Simulation summary

WMo2S3Se3 [Cm] was studied in optB88-vdW (remark: doubtful: it includes the strain energy of another functional's geometry), where its formation energy equals -0.82 eV/atom.
θ-TaN [P-6m2] was studied in PET-OMat-S (machine-learned potential), where its formation energy equals -1.20 eV/atom. When TaN (phase not stated) is measured, the formation enthalpy is -243.3 kJ/mol (298 K).